{"compound": "monoclinic Al7BN8", "space_group": "Cm", "system": "C_N defect, ordered alloy, Wyckoff position 2a, neighbors: 1 B + 3 Al, mean distance 1.83 Å", "method": "HSE06", "C–N nearest-neighbour bond length for charge +3 [angstrom]": 1.35, "displacement of C from the lattice site in charge state +3 [angstrom]": 1.53, "C–N nearest-neighbour bond length for charge +2 [angstrom]": 1.50, "displacement of C from the lattice site in charge state +2 [angstrom]": 0.40, "C–B nearest-neighbour bond length for charge +1 [angstrom]": 1.66, "displacement of C from the lattice site in charge state +1 [angstrom]": 0.23}
{"compound": "Eu-doped polar orthorhombic Hf0.5Zr0.5O2 (Pca2₁) with Eu on 18.8% of cation sites and charge-compensating vacancies on 4.69% of O sites", "system": "zero pressure, one Hf13Zr13Eu6O61 SQS", "method": "r2SCAN", "remark": "the polar phase is strongly distorted; a more distorted form of the stress-free polar phase is lower", "⟨ε^S⟩, static relative permittivity": 25.7, "static dielectric constant for E ∥ a (long axis), clamped cell": 21.8, "ε22(0), electronic plus ionic, at fixed strain": 25.2, "low-frequency dielectric constant along [001], the polar axis, at constant strain": 30.2}
{"compound": "amorphous phase of In-Ga-Zn-O with 5:1:6 cation stoichiometry", "system": "O atom (bonded to 1 Ga and 3 Zn at 1.83 to 2.14 Å), quenched, defect-free, sample ID 1", "method": "LAK on r2SCAN geometries", "remark": "such values missed their lab check; a learned potential made the glass", "NQCC C_Q for ¹⁷O [MHz]": -2.61}
{"compound": "amorphous phase of In-Ga-Zn-O with 4:2:3 cation stoichiometry", "system": "In atom (bonded to 5 O at 2.04 to 2.23 Å), quenched, defect-free, sample ID 5", "method": "HSE06 on r2SCAN geometries", "remark": "such values missed their lab check, which had only other elements; a learned potential made the glass", "¹¹⁵In quadrupolar coupling constant C_Q [MHz]": 182}
{"compound": "C54 TiSi2", "space_group": "Fddd", "system": "Ge on Si's site", "method": "r2SCAN", "remark": "not checked against measurements", "relaxation volume [Å^3]": 2.8, "slope of the defect formation energy versus biaxial strain in the (001) plane (tensile positive) [meV/%]": -45, "formation energy change per unit tensile strain under [100] uniaxial stress [meV/%]": -21}
{"compound": "reaction NH* + O* → OH* + N* on Al/Co-terminated CoAl(110)", "method": "harmonic transition-state theory on rev-vdW-DF2", "remark": "this method missed its lab check on barriers", "log10 of the forward rate constant in s⁻¹ at 200 °C, per site at unit coverages": -0.9, "log10 of the forward rate constant in s⁻¹ at 300 °C, per site at unit coverages": 1.6, "log10 of the forward rate constant in s⁻¹ at 400 °C, per site at unit coverages": 3.3, "log10(k_rev/s⁻¹) at 300 °C, per site at unit coverages": 5.4}
{"compound": "fluorinated wurtzite ZnO(10-10), with 11.9 F per nm²", "system": "reaction Zn(dmae)* + F* + Hdmae(g) → Zn(dmae)2* + HF(g) (dmae = 2-dimethylaminoethoxide) at a top Zn atom (originally bonded to 4 F and 1 O), 1.34 nm² cell", "method": "RPBE//r2SCAN+rVV10", "remark": "not checked against measurements; the surface is metastable, as it has a lower form", "ligand-uptake reaction energy [eV]": 1.05}
{"compound": "the reaction AlH(iPr-amd)* → Al(iPr-amd)* + H* on Al-terminated θ-CuAl2(001)", "system": "iPr-amd: N,N'-diisopropylacetamidinate", "method": "rev-vdW-DF2", "TS Al···H distance (bond cleavage) [angstrom]": 2.81, "ν_imag of the transition state (magnitude, slab frozen) [cm^-1]": 26, "zero-point energy correction to the forward activation energy [eV]": 0.00}
{"compound": "amorphous hydrogenated silicon carbonitride (a-SiCN:H) containing 39 at.% hydrogen (Si36N22C28H54 model)", "system": "reaction Si-CH3 + H2O → Si-OH + CH4 of one molecule with one Si-CH3 bond, one typical bond, r = 1.87 Å, θ(Si–C–X) = 110°/111°/113°, nearest neighbors of attacked Si: 2 N and 2 C, of leaving C: 3 H and 1 Si", "method": "r2SCAN+rVV10", "remark": "not checked against measurements; the glass is a bond-switching model", "encounter complex energy relative to the infinitely separated molecule and glass [eV]": -0.67}
{"compound": "gas-phase dissociative electron attachment e⁻ + Sn(OH)(dmamp) → Sn(dmamp)⁻ (rearranged) + OH", "system": "dmamp: 1-dimethylamino-2-methyl-2-propoxo", "method": "r2SCAN-D4//ωB97X-D3(BJ)", "remark": "not checked against measurements", "thermodynamic threshold (T = 0 K) [eV]": 3.54}
{"compound": "hydroxylated monoclinic HfO2(-111), with 2.3 terminal OH and 2.3 bridging OH per nm²", "system": "Si atom (bonded to 2 H and 2 N, and to O of the surface) of intact adsorbed SiH2(NHtBu)2, coverage 0.76 per nm²", "method": "HSE06 ΔSCF on r2SCAN+rVV10 geometries", "remark": "its lab check passed, but had no case like this", "Si 2p3/2 XPS binding energy referred to the vacuum level of the surface before adsorption and calibrated to a single measured peak [eV]": 105.91}
{"compound": "Ru(0001) (clean surface)", "system": "N atom (bonded to 2 C and Sn, and to Ru of the surface; one of 2 alike) of intact adsorbed Sn(NMe2)4, coverage 0.99 × 10¹⁴ cm⁻²", "method": "r2SCAN ΔSCF on r2SCAN+rVV10 geometries", "remark": "its lab check passed, but had no case like this; partly dissociated, with a bond stretched by over 18%; at best metastable, as a reacted form is lower", "N 1s core-level binding energy relative to EF (calibrated against one experimental peak) [eV]": 397.59}